the fifth intermediate in the aqueous cleavage of the Si-N bond of Si(NH2)2F-NHSiH3 (a cluster model of silicon nitride) by HF, 6 further explicit waters, etchant at 1 mol/L, associative path; at this point: adduct / ωB97M-V/SMD//B3LYP-D4 / Si–N(leaving group) Wiberg bond index 0.49 / central Si atomic charge (IAO) 1.85 e / charge of the departing N atom in the intrinsic atomic orbital basis -0.95 e / new-bond Si–O Wiberg index 0.62
third intermediate in the aqueous cleavage of the Si-N bond of Si(NH2)3-N(SiH3)2 (a cluster model of silicon nitride) by water (helped by H2PO4⁻), 3 further explicit waters, etchant at 1 mol/L, associative path; at this point: adduct / ωB97M-V/SMD//B3LYP-D4 / Si–N(leaving group) Wiberg bond index 0.33 / central Si atomic charge (IAO) 1.72 e / charge of the departing N atom in the intrinsic atomic orbital basis -1.10 e / new-bond Si–O Wiberg index 0.69
second intermediate in the aqueous cleavage of the Si-N bond of Si(NH2)3-NHSiH3 (a cluster model of silicon nitride) by water (helped by ethylenediamine), 3 further explicit waters, etchant at 1 mol/L, associative path; at this point: adduct / ωB97M-V/SMD//B3LYP-D4 / Si–N(leaving group) Wiberg bond index 0.71 / central Si atomic charge (IAO) 1.70 e / charge of the departing N atom in the intrinsic atomic orbital basis -1.18 e / new-bond Si–O Wiberg index 0.48
third transition state in the aqueous cleavage of the Si-N bond of Si(NHSiH3)2(OH)-NHSiH3 (a cluster model of silicon nitride) by water (helped by ethylenediamine), 3 further explicit waters, etchant at 1 mol/L, associative path; at this point: H transfer / ωB97M-V/SMD//B3LYP-D4 / Si–N(leaving group) Wiberg bond index 0.55 / central Si atomic charge (IAO) 1.74 e / charge of the departing N atom in the intrinsic atomic orbital basis -1.03 e
third intermediate in the aqueous cleavage of the Si-N bond of Si(OH)3-NH2 (a cluster model of silicon nitride) by OH⁻, 3 further explicit waters, etchant at 1 mol/L, associative path; at this point: adduct / ωB97M-V/SMD//B3LYP-D4 / Si–N(leaving group) Wiberg bond index 0.35 / central Si atomic charge (IAO) 1.82 e / charge of the departing N atom in the intrinsic atomic orbital basis -0.76 e
first transition state in the aqueous cleavage of the Si-N bond of Si(NH2)3-N(SiH3)2 (a cluster model of silicon nitride) by acid hydrolysis with H3O⁺, 3 further explicit waters, etchant at 1 mol/L, associative path; at this point: Si-O forms / ωB97M-V/SMD//B3LYP-D4 / Si–N(leaving group) Wiberg bond index 0.77 / central Si atomic charge (IAO) 1.74 e / charge of the departing N atom in the intrinsic atomic orbital basis -1.32 e / forming-bond Si–O Wiberg index 0.10
the first transition state in the aqueous cleavage of the Si-N bond of SiF3-NHSiH3 (a cluster model of silicon nitride) by OH⁻ with N(CH3)4⁺, 3 further explicit waters, etchant at 1 mol/L, its parts already together, associative path; at this point: Si-O forms and H transfer / ωB97M-V/SMD//B3LYP-D4 / Si–N(leaving group) Wiberg bond index 0.88 / central Si atomic charge (IAO) 2.04 e / charge of the departing N atom in the intrinsic atomic orbital basis -1.23 e / forming-bond Si–O Wiberg index 0.07
the second transition state in the aqueous cleavage of the Si-N bond of Si(NH2)3-NHSi(OH)3 (a cluster model of silicon nitride) by water, 3 further explicit waters, in pure water, associative path; at this point: H transfer / ωB97M-V/SMD//B3LYP-D4 / Si–N(leaving group) Wiberg bond index 0.51 / central Si atomic charge (IAO) 1.75 e / charge of the departing N atom in the intrinsic atomic orbital basis -1.06 e
the intermediate in the aqueous cleavage of the Si-N bond of Si(NH2)3-NHSiF3 (a cluster model of silicon nitride) by F⁻, 3 further explicit waters, etchant at 1 mol/L, associative path; at this point: adduct / ωB97M-V/SMD//B3LYP-D4 / Si–N(leaving group) Wiberg bond index 0.52 / central Si atomic charge (IAO) 1.76 e / charge of the departing N atom in the intrinsic atomic orbital basis -1.23 e / new-bond Si–F Wiberg index 0.43
the second intermediate in the aqueous cleavage of the Si-N bond of Si(NHSiH3)2F-NHSiH3 (a cluster model of silicon nitride) by water (helped by ethylenediamine), 3 further explicit waters, etchant at 1 mol/L, associative path; at this point: adduct / ωB97M-V/SMD//B3LYP-D4 / Si–N(leaving group) Wiberg bond index 0.73 / central Si atomic charge (IAO) 1.76 e / charge of the departing N atom in the intrinsic atomic orbital basis -1.17 e / new-bond Si–O Wiberg index 0.54
second transition state in the aqueous cleavage of the Si-N bond of Si(OPO(OH)2)(OH)2-NHSiH3 (a cluster model of nitride in phosphoric acid) by water (helped by H3PO4), 3 further explicit waters, etchant at 1 mol/L, associative path; at this point: H transfer / ωB97M-V/SMD//B3LYP-D4 / Si–N(leaving group) Wiberg bond index 0.44 / central Si atomic charge (IAO) 1.87 e / charge of the departing N atom in the intrinsic atomic orbital basis -0.93 e
fifth transition state in the aqueous cleavage of the Si-N bond of SiF3-N(SiH3)2 (a cluster model of silicon nitride) by water (helped by H2PO4⁻), 3 further explicit waters, etchant at 1 mol/L, associative path; at this point: Si-N breaks and H transfer / ωB97M-V/SMD//B3LYP-D4 / Si–N(leaving group) Wiberg bond index 0.25 / central Si atomic charge (IAO) 2.03 e / charge of the departing N atom in the intrinsic atomic orbital basis -1.13 e